First-principles data

Calculations on cubic N2Si (Pa-3) with LDA yield a softest optical mode frequency at q = 0 (negative if unstable) of 408.4 cm-1, a direction-averaged optical dielectric constant of 5.462, a mean long-wavelength refractive index of 2.337 and a ne − no of 0.000.

With PBEsol, we obtain for tetragonal Mo2Ru (I4/mmm) a softest optical mode frequency at q = 0 (negative if unstable) of 107.5 cm-1.

Calculations on Ru2Co (P63/mmc) (on the lattice of Fe2Co) with PBEsol yield a softest optical mode frequency at q = 0 (negative if unstable) of 149.1 cm-1.

With PET-OMAD-S (machine-learned potential), we obtain for tetragonal Cu2Ti3 (I4/mmm) a softest optical mode frequency at q = 0 (negative if unstable) of 148.4 cm-1.

With GFN1-xTB (tight binding), we obtain for trigonal Al2As3Ga (P31m) a softest optical mode frequency at q = 0 (negative if unstable) of 42.32 cm-1.

Calculations on LaHTeSe (Pm) with r2SCAN+D3(BJ) yield a softest optical mode frequency at q = 0 (negative if unstable) of 49.21 cm-1.

With PET-OMat-S (machine-learned potential), we obtain for Ruddlesden-Popper Fe2O6Sr3 (+4.5% shear, axes [001] and [110]) (remark: not the ground state) a softest optical mode frequency at q = 0 (negative if unstable) of 71.76 cm-1.

Calculations on orthorhombic BaCuS3Y (Cmcm) (+2.25% shear, axes [001] and [010]) with PBEsol yield a softest optical mode frequency at q = 0 (negative if unstable) of 62.49 cm-1.

Calculations on cyclohexasulfur (sulfur) with rVV10 yield a softest optical mode frequency at q = 0 (negative if unstable) of 97.91 cm-1.

Calculations on trigonal MoS3Se5W3 (P3m1) (under 1.5 GPa pressure) with GFN1-xTB (tight binding) yield a softest optical mode frequency at q = 0 (negative if unstable) of 18.00 cm-1.

Calculations on BaAg2Zn (R-3m) with PBEsol yield a softest optical mode frequency at q = 0 (negative if unstable) of 58.10 cm-1, an e-ph resistivity at 300 K (I ∥ ab) of 15.54 μΩ·cm, a phonon resistivity ρph parallel to c at T = 300 K of 44.95 μΩ·cm, an electron-phonon interaction constant lambda of 0.437 and an electron MFP at 300 K of 7.667 nm.

With PBEsol, we obtain for orthorhombic Bi2NbTa (Pmm2) a softest optical mode frequency at q = 0 (negative if unstable) of 39.83 cm-1.

Calculations on chalcopyrite silver indium telluride (under 0.5 GPa pressure) with PET-MAD-S 1.6 (machine-learned potential) yield a softest optical mode frequency at q = 0 (negative if unstable) of 23.82 cm-1.

With rVV10, we obtain for monoclinic MoSe6SnW (Cm) (at the lattice parameters of SnWMoS6) a softest optical mode frequency at q = 0 (negative if unstable) of 46.40 cm-1.

With SOGGA, we obtain for trigonal F6Tl2Zr (P-3m1) (under 7.5 GPa pressure) a softest optical mode frequency at q = 0 (negative if unstable) of 59.63 cm-1, a direction-averaged optical dielectric constant of 3.510, a mean long-wavelength refractive index of 1.873 and a ne − no of -0.055.

Calculations on MoSi2-type AlAu2 ((001) biaxial strain, ε = -0.5%) with LDA yield a softest optical mode frequency at q = 0 (negative if unstable) of 103.1 cm-1.

With PBEsol, we obtain for rhombohedral BaPt3 (R-3m) (uniaxially strained by -1.5% along [11-20]) a softest optical mode frequency at q = 0 (negative if unstable) of 28.01 cm-1.

Calculations on tetragonal AsSc2 (P4/nmm) with PBEsol yield a softest optical mode frequency at q = 0 (negative if unstable) of 120.7 cm-1.

With HSE06, we obtain for monoclinic Cu2MgSeSiTe3 (Cm) ((001) biaxial strain, ε = +0.75%) a softest optical mode frequency at q = 0 (negative if unstable) of 52.70 cm-1.

Calculations on trigonal Ag2AuSn2 (P3m1) (under 3 GPa pressure) with HSE06 (remark: doubtful: the cells may differ in a second way, such as a distortion that only some of them made, so their differences needn't come from the stated change) yield a softest optical mode frequency at q = 0 (negative if unstable) of 41.12 cm-1.

Calculations on trigonal CdO6TeTi (P312) with r²SCAN yield a softest optical mode frequency at q = 0 (negative if unstable) of 89.51 cm-1.

With HSE06, we obtain for orthorhombic AuPtRhSc (Pmmm) a softest optical mode frequency at q = 0 (negative if unstable) of 93.40 cm-1.

With BEEF-vdW, we obtain for PdAgO2 (Pmmm) (-1% biaxial strain in the (001) plane) a softest optical mode frequency at q = 0 (negative if unstable) of 102.8 cm-1.

With PBEsol, we obtain for Fe2CoIr6 (P-31m) (+3% biaxial strain in the (0001) plane) a softest optical mode frequency at q = 0 (negative if unstable) of 79.39 cm-1.

With HSE06, we obtain for Nb4Au (C2/m) a softest optical mode frequency at q = 0 (negative if unstable) of 62.53 cm-1.

With PET-MAD-S 1.6 (machine-learned potential), we obtain for monoclinic Ag2AsBa4P (P2/m) a softest optical mode frequency at q = 0 (negative if unstable) of 26.49 cm-1, a direction-averaged lattice contribution to the thermal conductivity at 300 K of 0.880 W/mK and a directionally averaged lattice thermal conductivity at 300 K without isotope scattering of 0.882 W/mK.

Calculations on rhombohedral GaLa4Zn3 (R-3m) with PBEsol yield a softest optical mode frequency at q = 0 (negative if unstable) of 61.88 cm-1.

Calculations on monoclinic Cu2S2SiTe2Zn (C2) ((001) biaxial strain, ε = -0.75%) with PET-MAD-S 1.6 (machine-learned potential) yield a softest optical mode frequency at q = 0 (negative if unstable) of 70.52 cm-1.

With r2SCAN+D3(BJ), we obtain for monoclinic HfTe4Ti (P2/m) (under 1.5 GPa pressure) a softest optical mode frequency at q = 0 (negative if unstable) of 78.29 cm-1.

With r²SCAN, we obtain for monoclinic OTa6 (C2/m) ((001) biaxial strain, ε = -2.4%) a softest optical mode frequency at q = 0 (negative if unstable) of 92.67 cm-1.

Calculations on Rb2CdF2Cl2 (I4/mmm) (at 6 GPa) with vdW-DF3-opt2 yield a softest optical mode frequency at q = 0 (negative if unstable) of 61.16 cm-1.

With r²SCAN, we obtain for L12 MnNi3 (Pm-3m) (uniaxially strained by +2% along [110]) a softest optical mode frequency at q = 0 (negative if unstable) of 204.0 cm-1.